[r²SCAN+rVV10] Sn2Sb2Te4S in #164: bulk modulus = 36 GPa
[r2SCAN] AgSCN in #160: theoretical density = 3.03 g cm⁻³, energy above the convex hull of competing phases = 294 meV atom⁻¹, cohesive energy = 4.32 eV atom⁻¹; vs experimental value: AgSCN (C2/c): density 3.746 g/cm³